Simulation summary

- CIN (space group #129), on the lattice of CBrN: r2SCAN+D3(BJ) mean electron mass 1.28 m_e
- InGaS3 (space group #160): N12 mean electron mass 0.29 m_e
- silver tricyanomethanide (space group #46), +1.6% biaxial strain in the (010) plane, other dimensions held: rev-vdW-DF2 (remark: doubtful) mean electron mass 4.54 m_e
- IrSbTe (space group #198), +1% biaxial strain in the (111) plane: GGA-PBEsol mean electron mass 0.69 m_e
- ZnGa2SnN4 (space group #6): r²SCAN mean electron mass 0.11 m_e
- ordered ZrSe2.5S0.5 (space group #6): GAM mean electron mass 0.43 m_e
- Ga4BP5 (space group #160), at 9 GPa: GGA-PBEsol mean electron mass 0.41 m_e
- ordered Ta0.25Nb0.75N (space group #8): WC mean electron mass 0.47 m_e
- Ga4Al3P4As3 (space group #44): LDA mean electron mass 0.36 m_e
- ordered GeSe0.5Te0.5 (space group #31): GLLB-SC mean electron mass 0.32 m_e
- SrTaNO2 (space group #26), +2% uniaxial strain along [010], other dimensions held: WC mean electron mass 0.74 m_e
- CdI2-type hafnium disulphide, +2% uniaxial strain along [0001], other dimensions held: TASK mean electron mass 0.63 m_e